Simulation summary

compound	symmetry	case	theory	result	measured
Al10Ga5Sb8As7	C2, No. 5	-	r²SCAN+rVV10	incompressibility 65 GPa	-
GaNiCo3Fe2Si	R3m, No. 160	-	r²SCAN	net spin moment 1.42 Bohr magnetons per atom	-
Cu2Ba3Li2KPo2Te6	Cmm2, No. 35	-	r²SCAN	net spin moment 0.00 Bohr magnetons per atom	-
PtSiS	P2_13, No. 198	-	HSE06, on the structure from r²SCAN+rVV10	high-frequency dielectric constant (HSE06) 13.37	-
Ta3B2 (tantalum boride)	P4/mbm, No. 127	-	r²SCAN, from the Fermi surface	average plasma frequency 4.74 eV	-
brannerite-type V2CdO6	-	temperature: 300	Boltzmann equation in r²SCAN+U	orientation-averaged phonon thermal conductivity at T = 300 K from r²SCAN+U Boltzmann transport calculations 4.37 W m-1 K-1; lattice thermal conductivity κl along the lowest-conductivity direction, calculated with r²SCAN+U at 300 K 2.73 W m-1 K-1; κ_lat anisotropy (most conductive over least conductive direction) at T = 300 K calculated with r2SCAN+U 2.6; r2SCAN+U average phonon linewidth-to-frequency ratio at 300 K 3.1 %; coherence fraction κC/κL at 300 K (r2SCAN+U, BTE) 10.23 %	-
tetragonal GeP	I4mm	-	r²SCAN	shear modulus of elasticity 59 GPa; modulus of elasticity 144 GPa	-
AlSbTe	Pnma, No. 62	-	r²SCAN+rVV10	formation energy from the elements -0.32 eV atom⁻¹	-
Ti5LiC4O2	P-3m1, No. 164	-	GGA-PBEsol	ρ(300 K) 15.3 micro-ohm cm	-
Ga4ZnHg3Cs4Te12	C2/c, No. 15	-	r²SCAN+rVV10	volume per atom 37.2 Å³/atom	-
BiMnGaO5 (bismuth manganese gallium oxide)	Pbam, No. 55	-	r²SCAN+U	shear modulus of elasticity 81 GPa; modulus of elasticity 210 GPa	-
Ta3Be2GaC (tantalum beryllium gallium carbide)	Fd-3m, No. 227	-	r²SCAN, intrinsic part, bands filled at 300 K	spin Hall conductivity (r2SCAN) -1682 ħ/e S/cm; r²SCAN intrinsic SHC for a spin current polarized along its flow direction 0 ħ/e S/cm	-
CuTa2O6 (copper tantalum oxide)	P2_1/c, No. 14	-	r²SCAN+U	calculated E_gap 1.91 eV	CuTa2O6 (phase not stated): band gap = 2.4 eV (approximate)
Ca2OBr2	Ibam, No. 72	-	r²SCAN	incompressibility 40 GPa	-
CsFe2Te2 (cesium iron telluride)	Cmmm, No. 65	(1 3 1) slab	r²SCAN	surface formation energy 0.28 J/m2	-
FeCo6Si3	P21/m	-	r²SCAN	mass density 7.67 g/cm^3; formation energy with respect to competing phases 75 meV per atom; E_coh 4.99 eV atom⁻¹; DOS at EF 0.22 per eV per atom	-